First-principles data

| Compound | Space group | Case | Method | Result |
|---|---|---|---|---|
| Sn2PtS6 | C2/m, monoclinic | biaxially strained by -1.5% in the (001) plane | HSE06+D3 | volume 22 Å3/atom |
| Ba4PtAu | C2/m, monoclinic | - | DFT-PBEsol | bulk modulus B0 14 GPa |